Task: estimate the PBEsol on r2SCAN geometries result for the recoil ejection of H from the surface of initially clean Si(100)-p(2×2) (asymmetric dimers) with 3.4 H/nm² added (hydrogen at the very top of the slab, attached through 1 H–Si bond, recoiling perpendicularly outward, 0 K, 1.18 nm² cell) (remark: the same calculation in r2SCAN missed its lab check on differences between elements' cohesive energies).
Answer: energy cost of removing a neutral hydrogen atom with all atomic positions fixed 3.49 eV

Task: estimate the HSE06 on r2SCAN geometries result for the recoil ejection of Al from the surface of AlN(10-10), with one OH on each top Al and one H on each top N (kick along the outward normal to the Al atom, which has 4 Al-N bonds to the surface and lies 3.09 Å below the highest atom, 0.93 nm² cell at 0 K) (remark: not checked against measurements).
Answer: energy cost of removing a neutral aluminum atom with all atomic positions fixed 14.02 eV

Task: estimate the r²SCAN result for the recoil ejection of Cl from the surface of initially bare Ge(100), with buckled dimers (p(2×2)), then modified (added Cl: 12.5 per nm²) (kick along the outward normal to the Cl atom, which has 1 Cl-Ge bond to the surface and is outermost, 1.28 nm² cell at 0 K) (remark: this method missed its lab check on differences between elements' cohesive energies).
Answer: energy cost of removing a neutral chlorine atom with all atomic positions fixed 3.56 eV

Q: What does r²SCAN give for the recoil ejection of HCl from the surface of α-cristobalite SiO2(101) with 4.9 single silanols per nm², then modified (added HCl: 4.9 per nm²) (kick along the outward normal to the group HCl as a whole, which has no covalent bonds to the surface and whose H lies 0.34 Å below the highest atom, 1.63 nm² cell at 0 K) (remark: not checked against measurements)?
A: The ΔE for removal of neutral HCl to infinity (all atoms frozen) is 0.60 eV.

Task: estimate the PBEsol on r2SCAN geometries result for the recoil ejection of HfCl2 from the surface of monoclinic HfO₂ (1̄11) slab, initially bare and then modified by exchanging O for 2 Cl (5.3 per nm²) (HfCl₂ incl. shared ligands, outward surface-normal kick, 4 Hf-O, 2 Cl-Hf surface bonds, Hf 5.73 Å below the top atom, 1.31 nm² cell, 0 K) (remark: not checked against measurements).
Answer: ΔE for removal of neutral HfCl₂ to infinity (all atoms frozen) 18.01 eV

Task: estimate the r²SCAN result for the recoil ejection of GeCl from the surface of Si₀.₅Ge₀.₅ (100) (2×1) dimer-reconstructed surface, one H per dimer atom, partly Cl-substituted (4.9 Cl/nm² in place of H) (kick along the outward normal to the group GeCl as a whole, which has 2 Ge-Si and 1 Ge-Ge bonds to the surface and whose Ge lies 2.10 Å below the highest atom, 1.22 nm² cell at 0 K) (remark: not checked against measurements).
Answer: ΔE for removal of neutral GeCl to infinity (all atoms frozen) 5.23 eV

Q: What does r²SCAN give for the recoil ejection of O from the surface of initially clean Al(100) surface with O at a coverage of 0.8 × 10¹⁴ cm⁻² (outermost O atom with 3 O-Al bonds to the surface, recoil along the outward surface normal, 1.27 nm² cell, 0 K) (remark: this method missed its lab check on differences between elements' cohesive energies)?
A: The energy cost of removing a neutral oxygen atom with all atomic positions fixed is 7.44 eV.

Q: What does r²SCAN give for the recoil ejection of Mo from the surface of initially bare Mo(110), then modified (added N: 1.2 per nm²) (kick along the outward normal to the Mo atom, which has 10 Mo-Mo and 1 Mo-N bonds to the surface and lies 1.10 Å below the highest atom, 0.84 nm² cell at 0 K) (remark: this method missed its lab check on differences between elements' cohesive energies)?
A: The energy cost of removing a neutral molybdenum atom with all atomic positions fixed is 7.16 eV.